Calculated properties

amorphous InGaZnO4 with a low mass density of 4.75 g cm⁻³, O atom (bonded to 3 In and 1 Zn; 3.17 Å from the defect) at interstitial H (charge +1; as a hydroxyl; nearest metals Zn at 2.5 Å, Ga at 2.6 Å, Zn at 2.6 Å, In at 2.6 Å and In at 2.8 Å) / DFT (r2SCAN) (remark: such values missed their lab check; a learned potential made the glass) / ¹⁷O C_Q -0.89 MHz / ηQ 0.60